Simulation summary

| crystal | space group | functional | net magnetic moment μ [Bohr magnetons per atom] |
|---|---|---|---|
| Ti₄SiN₂ | Cmcm, No. 63 | PBEsol | 0.0 |